Calculated properties

[r2SCAN with HSE06 band edges] SrNb2O6 [P21/c], W on Nb's site, site 4e at 0.01 0.53 0.14, in the growth that favours it most: E_f(q = +1, EF = E_VBM) = -3.58 eV, E_f(q = 0, EF = E_VBM) = 0.50 eV, E_f(q = -1, EF = E_VBM) = 4.76 eV
[r2SCAN with hybrid band edges] a-AlNbO4/single-layer WS2 heterojunction (remark: a learned potential made the glass; this method failed its lab check): conduction band offset Ec(insulator) − Ec(semiconductor) = 0.564 eV
[r²SCAN] YAgAu2Ga2 [P-3m1]: Vzz(Au) = 16.1 ×10²¹ V/m², electric field gradient asymmetry η at the gold nucleus = 0.00, magnitude of the Au quadrupole coupling constant = 212 MHz, highest ν_NQR(Au) = 106 MHz
[r²SCAN] Y2CoZnC [P4/mmm] (remark: The state that began with all its spins parallel has lost its moments, and lies 50 meV per spin above this order in r2SCAN, which is far less than parallel spins do in the model. So its spins don't follow the model, and none of these values can be relied on): ΘCW = -309 K
[r2SCAN+rVV10] monolayer PtTeSe stacked on monolayer PdS2: binding energy per unit area = 18.31 meV/Å^2
[r²SCAN] Ga2PtBa [Cmcm]: Vzz(Pt) = 17.7 ×10²¹ V/m², electric field gradient asymmetry η at the platinum nucleus = 0.24
[r2SCAN+rVV10] Ba3Sr2As3 [P63/mcm]: shortest Ba–As bond length = 3.23 Å, shortest Sr–As bond length = 3.40 Å
[r2SCAN+U] LaTi0.375Sc0.625O3 [Pnma], configurationally random alloy: total spin moment per atom = 0.00 μB/atom
[r2SCAN+U] GaFeSr2O5 [Cmc2_1]: ΘCW = -76 K
[r²SCAN] Al3RhTa2 [P6_3/mmc]: lowest plasmon excitation energy = 19.26 eV, hyperbolic bandwidth = 0.00 eV
[r²SCAN] IrNiSi [Pnma], Mössbauer signal from 193Ir nuclei: quadrupolar splitting for Ir = 1.52 mm/s, Vzz(Ir) = 9.82 ×10²¹ V/m², electric field gradient asymmetry η at the iridium nucleus = 0.15
[r2SCAN with spin–orbit coupling] La3Si3Cl2 [C2/m], holes (remark: The undoped crystal's own electrons and holes change the coefficient by 10 μV/K or more up to 10²¹ per cm³ at 300 K, up to 10²¹ at 600 K and up to 10²¹ at 900 K, and the second set's often at heavier doping and lower temperature too. Those values, of which some even have their sign reversed, hang on the overlap, and on giving electrons and holes the same relaxation time. r2SCAN can close a real gap. HSE06 gives these bands no gap): thermopower at 300 K for a doping level of 1e+18 cm⁻³ = -5 μV/K, thermopower at 300 K for a doping level of 1e+19 cm⁻³ = -5 μV/K, thermopower at 300 K for a doping level of 1e+20 cm⁻³ = -5 μV/K, thermopower at 300 K for a doping level of 1e+21 cm⁻³ = -12 μV/K
[r²SCAN] AgPb3Br6Cl2 [C2/m]: ΘCW = 15 K
[r2SCAN+U+rVV10 shifted to the HSE06 gap] Ti2LiCl6 [C2/m]: real refractive index (589 nm) = 1.55
[r²SCAN] IrPt2Ga8 [C2/m]: Vzz(Ir) = 18.4 ×10²¹ V/m², electric field gradient asymmetry η at the iridium nucleus = 0.41, magnitude of the Ir quadrupole coupling constant = 364 MHz, highest ν_NQR(Ir) = 187 MHz, Vzz(Pt) = 10.7 ×10²¹ V/m², electric field gradient asymmetry η at the platinum nucleus = 0.96
[r2SCAN with spin–orbit coupling] FeMn [Imma]: MCA constant = 0.071 MJ/m³, magnetocrystalline energy = 0.0057 meV per magnetic atom
[revPBE] MgCu2 [Fd-3m]: bulk modulus B = 86 GPa [measured: bulk modulus = 87.99 GPa (298 K, adiabatic)]
[r2SCAN with spin–orbit coupling] ZnPt9Co2 [P4/mmm]: MCA constant = -0.71 MJ/m³, magnetocrystalline energy = -0.39 meV per magnetic atom
[r²SCAN] LiAgNp2O2Te2 [P-4m2]: E_above_hull = 13 meV/atom
[r²SCAN] ScAu2FeO6 [C2/c], Mössbauer signal from 197Au nuclei: quadrupolar splitting for Au = -1.32 mm/s, Vzz(Au) = -11.1 ×10²¹ V/m², electric field gradient asymmetry η at the gold nucleus = 0.86
[r2SCAN+rVV10] bilayer Mg3Si2O5(OH)4 (group 185): work of separation W_sep = 0.223 J/m2, interlayer shear stiffness = 6.8 GPa/nm
[r²SCAN] Ti2RhAu [P4/mmm]: Vzz(Au) = -2.55 ×10²¹ V/m², electric field gradient asymmetry η at the gold nucleus = 0.00, magnitude of the Au quadrupole coupling constant = 33.7 MHz, highest ν_NQR(Au) = 16.8 MHz
[r2SCAN+U+rVV10] Co3Cs6Br14 [P1]: calculated Eg (insulating spin channel) = 2.47 eV
[r2SCAN+rVV10 with HSE06 band edges] P21/c ZnAs2(100) on R-3 BiI3(01-12) (remark: this method missed its lab check): conduction band offset Ec(film) − Ec(substrate) = 0.73 eV
[r²SCAN] Co2La5Te [I4/mcm]: mean spins by Hirshfeld partitioning (Co) = 0.68 μB
[HSE06 with spin–orbit coupling] TiCa4N4 [P-1], holes: highest power factor normalised by the relaxation time at 600 K = 17 ×10¹⁰ W/(m K² s), highest power factor normalised by the relaxation time at 900 K = 22 ×10¹⁰ W/(m K² s)
[r2SCAN+rVV10 shifted to the HSE06 gap] SnNpBr6 [C2/m]: lowest photon energy with direct absorption coefficient α_dir ≥ 10 μm⁻¹ = 2.47 eV, optical absorption coefficient for vertical transitions at a wavelength of 589 nm = 8.3 per μm
[r2SCAN with spin–orbit coupling] Mn2CuGa4 [I4/mmm]: MCA constant = 0.26 MJ/m³, magnetocrystalline energy = 0.087 meV per magnetic atom, anisotropy field Ba = 0.98 T, κ (magnetic hardness) = 0.85, theoretical maximum energy product = 92 kJ/m³
[r²SCAN] GaSrF6 [Fm-3m]: spin stiffness D = 287 meV Å², exchange stiffness constant Aex = 0.73 pJ/m
[r²SCAN] Sn2Pt9Hf [P4/mmm]: Vzz(Hf) = -0.71 ×10²¹ V/m², magnitude of the Hf quadrupole coupling constant = 58.0 MHz, highest ν_NQR(Hf) = 12.4 MHz
[r²SCAN] interstitial chlorine at an abrupt SiO2/Si(111) interface, 0.49×10¹⁴ atoms/cm² (remark: another sort of site lies lower; an idealized interface; this method failed its lab check): E_seg (from bulk Si) = -2.43 eV
[r2SCAN with spin–orbit coupling] 8H-zinc(II) sulfide [P6_3mc], holes: thermopower at 600 K for a doping level of 1e+21 cm⁻³ = 116 μV/K